Computed values

crystal, system, method, remark, result
Mn at the Σ9 (114)[1-10] symmetric tilt grain boundary in bcc Mo, "taking the place of molybdenum atoms, 4.75 solute atoms per square nanometre", DFT (r2SCAN), -, "shortest Mn-Mo distance 2.43 Å; Bader charge of the Mn solute -0.19 e; expansion normal to the boundary, relative to the clean one -0.25 Å"
the reaction CH2CHCH* → CHCHCH* + H* on Ni/Si-terminated NiSi(111), -, harmonic transition-state theory on r2SCAN+rVV10//rev-vdW-DF2, the same calculation in rev-vdW-DF2 missed its lab check on barriers, "log10 of the forward rate constant in s⁻¹ (200 °C) 5.2; log10 of the forward rate constant in s⁻¹ (300 °C) 6.6; log10 of the forward rate constant in s⁻¹ (400 °C) 7.6; log10 of the backward rate constant in s⁻¹ (300 °C, per site at unit coverages) 2.5"
"surface reaction SiCl₃N(CH₃)₂_ads → N(CH₃)₂_ads + SiCl₃_ads on tetragonal MoSi₂(112), Si termination", -, rev-vdW-DF2, "this method missed its lab check; a lower path, on which other bonds change too, may exist; only an estimate, as no saddle converged", activation barrier from the adsorbed reactant 1.03 eV; energy of the transition state relative to the gas-phase reactant 0.07 eV
"CH₃C(CH₂)OH on Si-terminated MnP-type RhSi(011), axes b < a < c", -, detailed balance with unit sticking on r2SCAN+rVV10//rev-vdW-DF2, the same calculation in rev-vdW-DF2 missed its lab check on binding energies, log10 of the desorption rate constant in s⁻¹ (200 °C) 3.8; log10 of the desorption rate constant in s⁻¹ (300 °C) 6.1; log10 of the desorption rate constant in s⁻¹ (400 °C) 7.6